Task: estimate the HSE06 result for Mg3PN in R-3c.
Answer: calculated band gap 2.39 eV